Relaxed structures from a DFT study of W on Hf's site next to interstitial H in HfO2 (P21/c)

They can include metastable forms, forms that only their symmetry keeps from distorting, and reference structures, such as a clean host or a free molecule. Many lattices were held, and may come from another functional. Learned potentials proposed many of the starting structures, and made any amorphous part.

A supercell with the defect (1 H, 47 Hf, 96 O and 1 W atoms, charge +1), relaxed in HSE06:
145
Lattice="-4.2489 10.3633 -5.2169 4.2489 10.3633 5.2169 11.0918 -5.1816 -5.2374" pbc="T T T"
Hf 7.73 5.389 -8.921
O 6.2 6.55 -7.923
H 8.136 7.715 -7.821
O 6.643 3.846 -7.732
O 6.599 9.02 -7.636
O 8.471 0.861 -7.045
O 3.371 6.062 -7.045
O 8.482 11.221 -7.033
Hf 5.077 4.961 -6.765
O 8.362 5.935 -6.847
Hf 5.061 10.155 -6.734
W 7.381 7.564 -6.381
Hf 7.308 2.371 -6.318
Hf 2.186 7.554 -6.306
O 8.908 8.63 -6.064
O 9.027 -1.722 -6.029
O 9.047 3.414 -6.041
O 3.903 3.466 -6.032
O -1.214 8.666 -5.995
O 3.896 8.661 -6.014
O 10.832 6.448 -5.353
O 5.81 6.486 -5.443
O 10.863 11.631 -5.362
O 10.853 -3.924 -5.331
O 5.742 1.258 -5.349
O 10.859 1.25 -5.347
O 0.625 6.445 -5.33
O 0.631 11.622 -5.336
O 5.742 11.598 -5.33
O 6.281 9.053 -5.151
O 6.205 3.942 -5.124
O 1.101 9.106 -5.099
O 8.045 6.933 -4.532
O 8.039 1.728 -4.426
O 2.961 6.875 -4.442
O -2.144 12.034 -4.423
O 2.936 12.08 -4.429
O 8.051 12.083 -4.43
Hf 4.661 7.99 -4.164
Hf 9.765 13.171 -4.155
Hf 9.751 -2.367 -4.145
Hf 4.648 2.806 -4.149
Hf 9.764 2.793 -4.148
Hf -0.467 7.998 -4.124
Hf 9.78 7.979 -4.125
Hf -0.452 13.166 -4.146
Hf 4.65 13.168 -4.14
Hf 6.868 0.219 -3.703
Hf 11.993 0.227 -3.708
Hf 1.758 5.397 -3.698
Hf 6.889 5.401 -3.741
Hf 11.992 5.394 -3.705
Hf 1.761 10.579 -3.698
Hf 6.883 10.571 -3.706
Hf 11.985 10.582 -3.712
Hf 6.867 15.761 -3.703
O 8.601 -0.853 -3.423
O 3.466 4.293 -3.41
O 8.601 4.326 -3.448
O -1.652 9.504 -3.366
O 3.479 9.484 -3.421
O 8.599 9.481 -3.435
O 3.473 14.667 -3.41
O 8.602 14.69 -3.435
O 5.321 6.506 -2.781
O 5.299 1.338 -2.736
O 10.429 1.328 -2.731
O 0.193 6.514 -2.723
O 10.419 6.522 -2.743
O 0.174 11.692 -2.713
O 5.31 11.695 -2.731
O 10.424 11.696 -2.746
O 5.305 16.882 -2.731
O 5.783 -1.331 -2.502
O 0.661 3.844 -2.484
O 10.894 3.846 -2.508
O 5.797 3.856 -2.518
O 0.667 9.027 -2.487
O 5.787 9.027 -2.524
O 10.903 9.024 -2.514
O 0.673 14.207 -2.503
O 5.782 14.214 -2.501
O 7.644 6.09 -1.88
O 2.506 0.882 -1.824
O 7.606 0.883 -1.826
O 12.725 6.048 -1.823
O 2.511 6.061 -1.824
O 2.5 11.237 -1.817
O 7.62 11.233 -1.834
O 2.504 16.433 -1.826
Hf -0.872 15.367 -1.559
Hf 4.219 -0.212 -1.532
Hf -0.898 4.964 -1.523
Hf 4.222 4.961 -1.545
Hf 9.332 4.964 -1.545
Hf -0.885 10.123 -1.49
Hf 4.221 10.146 -1.538
Hf 9.335 10.15 -1.54
Hf 4.216 15.33 -1.529
Hf 1.328 2.368 -1.076
Hf 6.438 2.382 -1.098
Hf 11.553 2.376 -1.09
Hf 1.331 7.548 -1.088
Hf 6.449 7.557 -1.11
Hf 11.558 7.556 -1.092
Hf 1.326 12.731 -1.092
Hf 6.437 12.733 -1.094
Hf 1.339 17.928 -1.082
O 3.036 3.471 -0.795
O 8.155 3.475 -0.813
O 13.278 3.453 -0.825
O 3.04 8.649 -0.801
O 8.156 8.653 -0.813
O 3.023 13.84 -0.797
O 4.884 6.442 -0.141
O 9.993 6.43 -0.131
O 4.865 11.621 -0.12
O 5.354 3.927 0.099
O 10.468 3.914 0.104
O 0.239 9.111 0.116
O 5.357 9.108 0.098
O 10.466 9.105 0.1
O 0.157 14.291 0.089
O 5.343 14.287 0.111
O 0.244 19.486 0.124
O 0.238 3.919 0.157
O 2.074 6.892 0.8
O 7.197 6.883 0.763
O 12.298 6.903 0.789
O 2.052 12.089 0.798
O 7.187 12.07 0.777
O 2.069 17.268 0.805
Hf 3.792 7.994 1.069
Hf 8.899 7.99 1.071
Hf 3.782 13.17 1.082
Hf 6.019 5.397 1.507
Hf 6.008 10.58 1.518
O 2.61 4.302 1.815
O 2.614 9.492 1.806
O 7.714 9.475 1.811
O 2.6 14.67 1.808
O 4.432 6.499 2.485
O 4.439 11.695 2.499
O 4.918 9.019 2.718
Hf 3.356 10.149 3.692
